First-principles data

- silicon (001) (clean, 2x1 reconstruction), band of the Si-Ge stretch of GeH3 bonded to Si (mixed with the motion of the slab's own bonds; one mode per cell) at the reacting site after the step GeH4(g) → GeH3* + H* (at the two atoms of one dimer (bare Si and bare Sn)), 2.4 nm² cell: r2SCAN+rVV10 (remark: the product may have lower forms; less sure, as it couples to atoms that were held) wave number (harmonic) 407 1/cm, harmonic wavenumber ν̃ of the deuterated analogue (D instead of H) 418 1/cm
- amorphous In-Zn oxide (In:Zn = 2:1), In atom (bonded to 6 O at 2.07 to 2.46 Å), defect-free, quenched sample 6: HSE06 on r2SCAN geometries (remark: such values missed their lab check, which had only other elements; a learned potential made the glass) ¹¹⁵In C_Q 242 MHz
- product complex of the gas-phase abstraction Ni(tmeda)Cl2 + NH2 → Ni(CH3N(CH3)CH2CHN(CH3)CH3)Cl2 + NH3, doublet; tmeda: tetramethylethylenediamine: ωB97M-V//ωB97X-D3(BJ) (remark: not checked against measurements; spin-contaminated) enthalpy minus the summed enthalpies of the isolated reactants, all at 298 K -124.5 kJ mol⁻¹
- AlN (space group No. 186), Ti substituting for Al at a c-type threading screw dislocation (TSD), Burgers vector [0001], line along [0001], lowest core structure found, one defect per 10.0 Å of line: DFT (r2SCAN) (remark: this method missed its lab check in Si) defect–dislocation binding energy at EF = EV + 1.18 eV, positive for attraction 1.22 eV, defect–dislocation binding energy at EF = EV + 3.33 eV, positive for attraction 2.70 eV
- single Ru adatom at a square-microfacet (A-type) step on the Hf(0001) surface: r2SCAN+rVV10 (remark: the slab's magnetism may be an artefact) step attachment energy at the ascending step edge, relative to the terrace (negative if bound to the step) -1.268 eV
- HCOOH* dissociation to HCOO* + H* on F/Mo(321) with 10.8 F atoms/nm², 1.11 nm² cell: RPBE//rev-vdW-DF2 (remark: the reactant is unbound in this method, so this means little) forward barrier Ea,fwd, referenced to the adsorbed reactant 0.88 eV
- amorphous In-Ga-Zn oxide (In:Ga:Zn = 2:1:3), O atom (bonded to 2 In and 1 Zn at 1.96 to 2.14 Å), defect-free, quenched sample 3: DFT (r2SCAN) (remark: such values missed their lab check; a learned potential made the glass) ¹⁷O quadrupolar coupling constant C_Q -3.61 MHz, asymmetry parameter of the nuclear quadrupole interaction 0.72
- interstitial O near the a-Al₂O₃/a-In₃GaZn₂O₈ interface, 2.5 Å into the amorphous In3GaZn2O8 from interface 2, bonded to 1 Ga + 2 In + 1 Zn at charge +1, bonded to 3 In + 1 Zn at charge -2: hybrid DFT (HSE06) (remark: one site in one model; the glass itself may hold the carrier; this method missed its lab check) defect level (0/-2) above EV of a-In₃GaZn₂O₈ 1.95 eV, depth of the (0/-2) defect level below the conduction band edge of amorphous In₃GaZn₂O₈ 0.32 eV, defect level (0/-2) above EV of a-Al₂O₃ 2.44 eV, depth of the (0/-2) defect level below the conduction band edge of amorphous Al₂O₃ 3.00 eV
- PtAl₂ (space group No. 225), nitrogen interstitial, most stable site, N taken from N2 gas: RPBE on rescaled r2SCAN geometries (remark: not checked against measurements; the lowest interstitial has a host atom off its site, which may take a high barrier to reach; in the undisturbed crystal it would dissolve less, bind to vacancies much more strongly and perhaps move faster) solution energy without ZPE correction 0.90 eV, zero-point-corrected dissolution energy (zero-point term from r²SCAN) 0.91 eV
- HfZrO₄ (space group No. 7), hydrogen–scandium defect pair (Hᵢ–Sc_Hf), polar orthorhombic phase, Hf and Zr in alternate (001) planes, charge -1, spin 1/2, about C1 symmetry, nucleus: Zr with 7 O at 2.06 to 2.30 Å, with the most spin: DD-PBE0 on HSE06 geometries (remark: not checked against measurements; this charge is never the stable one) e²qQ/h (⁹¹Zr) 29.1 MHz
- p(2×2)-O/Ir(111) (0.25 ML, fcc hollow), C atom (bonded to 3 F, and to O of the surface) of intact adsorbed CF3, coverage 0.98 per nm²: RPBE ΔSCF on r2SCAN+rVV10 geometries (remark: its lab check passed, but had no case like this; a bond of the surface opens) C 1s binding energy (referenced to the Fermi level, calibrated to one measured line) 291.08 eV
- zincblende InAs (space group No. 216), lanthanum on the indium site, neutral, 1e20 defects/cm³, 300 K, relaxation-time approximation: HSE06 (partly with r2SCAN force constants) + T-matrix and Boltzmann transport (remark: the same calculation in r2SCAN missed its lab check; from a small supercell, whose images affect the defect strongly) phonon frequency at 50% cumulative lattice thermal conductivity 1.3 THz, mean free path below which phonons carry 50% of the heat 120 nm
- Al substituting for Co at the Σ9 (221)[1-10] symmetric tilt grain boundary in fluorite CoSi2, 0.79 solute atoms per nm²: PBEsol + Landauer transport (remark: the same calculation in r2SCAN missed its lab check on pure metals' clean boundaries; may not be converged) additional specific resistance due to the solute -0.16 fΩ m², specific resistance (resistance × area) 1.73 fΩ m², mean electron reflectivity 58.7 %, ballistic Landauer conductance per unit area 0.3388 ×10¹⁵ S/m²
- freestanding HfO₂ membrane with (011) faces and 8 cation layers, derived from the polar oIII polymorph (Pca2_1), polar axis c, with 3 × (O added as a peroxide) on each face per 37 Å² cell: one-shot HSE06 on r2SCAN+rVV10 orbitals and geometries (remark: not checked against measurements; includes the effect of the field from its faces' net charge; the bare film is only metastable) peroxide formation energy per added O, referenced to the clean slab and O₂ (negative = exothermic) 0.613 eV
- zincblende GaAs, vacancy–oxygen defect pair (V_As–O_As), net spin 0 μB at charge 0 and 1 μB at charge -1: DD-r2SCAN + one-dimensional multiphonon theory with HSE06 coupling (remark: one charge is never the lowest (negative U); the same atoms are lower as another defect; from an extrapolated curve; other routes probably dominate; such values missed their lab check badly, and real capture can be far faster) hole capture cross-section σp at room temperature via direct multiphonon emission, defect charge q = -1 before capture 2.5e-22 cm²
- wurtzite Al₀.₈₆B₀.₁₄N(0001) capacitor with shorted MoSi₂(110) electrodes, 8 cation planes thick, ordered alloy with zigzag chains of the rarer cation, tetragonal MoSi2 strained to fit the film, abrupt single-domain model: r2SCAN+rVV10 (remark: not checked against measurements; an electrode reconstructed) out-of-plane polarization ratio P_mid-film/P_bulk 100 %
- wurtzite GaN (space group No. 186), indium–cadmium defect pair (In_Ga–Cd_Ga), charge 0, spin 1/2, about Cs symmetry, nucleus: Cd with 4 N at 2.14 to 2.25 Å, part of the defect, 2.25 Å from the atom with the most spin: hybrid DFT (HSE06) (remark: the isotropic part lacks core polarization) smallest-magnitude eigenvalue of the ¹¹¹Cd hyperfine tensor A 348 MHz, principal component of the ¹¹¹Cd A tensor intermediate in absolute value 482 MHz, ¹¹¹Cd principal hyperfine coupling of largest magnitude 501 MHz
- BAs (space group No. 216), indium on the boron sublattice at the B-core 30° Shockley partial dislocation, Burgers vector 1/6⟨112⟩, line along ⟨110⟩, glide plane (111), core structure: glide set, with its core atoms paired along the line, one defect per 13.5 Å of line: DFT (r2SCAN) (remark: this method missed its lab check in Si; the clean dislocation would itself be charged) binding energy to the dislocation in charge state 0 (positive = attractive) 1.13 eV
- non-crystalline In–Ga–Zn oxide with [In]:[Ga]:[Zn] = 2:1:2, Ga atom (bonded to 5 O; 2.49 Å from the defect) at interstitial H (charge +1; as a hydroxyl; nearest metals Ga at 2.5 Å, Ga at 2.5 Å, Zn at 2.6 Å, In at 2.7 Å and In at 2.7 Å): LAK on r2SCAN geometries (remark: such values missed their lab check; a learned potential made the glass; includes a lasting rearrangement of the glass) ⁷¹Ga quadrupolar coupling constant C_Q -12.0 MHz
- step MoF₅* + Si* -> MoF₄* + SiF* over Mo/Si-terminated tetragonal-phase MoSi₂(110): harmonic transition-state theory on optB88-vdW//rev-vdW-DF2 (remark: the same calculation in rev-vdW-DF2 missed its lab check on barriers; a much lower path may exist) log10(kf/s⁻¹) at 200 °C, per site at unit coverages 1.0, log10(kf/s⁻¹) at 300 °C, per site at unit coverages 3.1, log10(kf/s⁻¹) at 400 °C, per site at unit coverages 4.6, log10 of the reverse rate constant in s⁻¹ at 300 °C, per site at unit coverages -4.1
- W (space group No. 229), vacancy-assisted yttrium migration, on W's site, paired with a vacancy of W: RPBE on r2SCAN geometries (remark: not checked against measurements) 3D migration barrier 1.89 eV, E_saddle,max (solute hops) − E_min (solute–vacancy pair) 0.40 eV, vacancy–solute binding energy, positive for attraction 0.59 eV
- Si₃H₈ on Ni/Si-terminated NiSi(111) in the presence of preadsorbed chlorine (6.9 × 10¹⁴ atoms/cm²), 1.16 nm² cell: rev-vdW-DF2 (remark: an adsorbed state may be short-lived) net Bader charge of the adsorbate 0.17 e, adsorption-induced work function shift Δφ -0.44 eV, harmonic ν_max of the adsorbate 2181 1/cm
- monoclinic Hf₀.₅Zr₀.₅O₂, space group P21/c, with Zn on 6.25% and W on 6.25% of cation sites, stress-free, one quasi-random Hf14Zr14Zn2W2O64 cell: DFT (r2SCAN) (remark: not checked against measurements) minimum pseudocubic lattice parameter 5.120 Å, intermediate pseudocubic lattice constant 5.181 Å, long-axis lattice parameter of the pseudocubic cell 5.300 Å
- Al₂SbAs (space group No. 115), boron on the aluminum site, an ordered alloy: r2SCAN+rVV10 QTAIM charge of the B atom with the defect in the 0 charge state -0.02 e
- beta-Si3N4 (space group P63/m), Se on N's site, 2c (on the threefold axis) N site, charge -1, no free-carrier scattering, averaged over directions: PBEsol (partly with r2SCAN force constants) + T-matrix and Boltzmann transport (remark: the same calculation in r2SCAN missed its lab check on dopants that give free carriers; the defect's scattering is probably a little low; may not be converged in the phonon mesh; this method makes the pure crystal's conductivity far too high; a defect's relative effect may be much too large) critical defect concentration for a 10% drop in κL at room temperature 3.3e+18 cm^-3, critical defect concentration for a 50% drop in κL at room temperature 4.9e+19 cm^-3
- Cu (space group No. 225), cleavage fracture on a (100) plane decorated with Se_Cu substitutional defects, 3.92 Se per nm² or 1 per 4 primitive cells of the plane, neutral cell, cut between atomic planes 1.79 Å apart: DFT (r2SCAN) (remark: not checked against measurements) Griffith work of fracture after relaxation (both fracture surfaces together) 2.31 J/m^2
- diamond-cubic Ge, iodine at a substitutional site, charge +1, no free-carrier scattering: HSE06 (partly with r2SCAN force constants) + T-matrix and Boltzmann transport (remark: the same calculation in r2SCAN missed its lab check on dopants that give free carriers; rough, as it's largely extrapolated to long waves; rough, as its electronic state depends on the k-points; the force constants are rough) lattice thermal conductivity at room temperature for a defect concentration of 1 × 10²¹ cm⁻³ 9.60 W m-1 K-1
- interstitial F near the a-Al₂O₃/a-InGaZn₄O₇ interface, 5.3 Å into the amorphous Al2O3 from interface 1, bonded to 2 Al at charge +1, bonded to 1 Al at charge -1: DFT (r2SCAN) (remark: one site in one model; shallow levels aren't counted; includes a wider rearrangement of the stack; its depth differs with its charge) equilibrium trap charge state with EF at Ev of a-InGaZn₄O₇ 0.00 e, stable charge q with the Fermi energy at the amorphous InGaZn₄O₇ conduction-band edge -1 e
- hydroxylated (101) face of α-cristobalite SiO₂ with 4.9 OH nm⁻² present as single silanols, band of the Si-O stretch of OH bonded to Hf and Si (one mode per cell) at the reacting site after the step O-H* + HfI4 → O-HfI3* + HI, 1.6 nm² cell: rev-vdW-DF2 (remark: not checked against measurements; the product may have lower forms; less sure, as it couples to atoms that were held) integrated IR absorption intensity per cell, polarised along the surface normal 39 km/mol
- Ti₂N (space group No. 136), vacancy-assisted cadmium migration, on Ti's site, paired with a vacancy of Ti: PBEsol on r2SCAN geometries (remark: not checked against measurements; activation energies built on it missed their lab check) migration energy along [001] 2.55 eV, upper limit on the migration energy for diffusion in all three dimensions 2.55 eV, E_saddle,max (solute hops) − E_min (solute–vacancy pair) 0.88 eV
- hydroxylated bixbyite In2O3(111), with 3.4 bridging OH per nm², C atom (in C12H33HfN4; bonded to 2 H, N and C; C-N 1.46 Å, C-C 1.52 Å; one of 2 alike) of reacted Hf(NEtMe)4 (turned into C12H33HfN4 (with H from the slab, on O)), coverage 0.56 per nm²: PBEsol ΔSCF on r2SCAN+rVV10 geometries (remark: its lab check passed, but had no case like this; other products may be lower) C 1s core-level binding energy (CLBE, from the surface's pre-adsorption vacuum level, aligned to one measured peak) 289.95 eV
- zinc-blende InP (space group F-43m), B on P's site, neutral, 2 unpaired electrons: r2SCAN + T-matrix and Boltzmann transport (remark: this method missed its lab check; leaves out scattering by the defect's spin or reorientation; rough, as its electronic state depends on the k-points; sensitive to a small gap between the defect's levels) critical defect concentration for a 10% drop in κL at room temperature 1.5e+18 cm^-3, critical defect concentration for a 50% drop in κL at room temperature 2.3e+19 cm^-3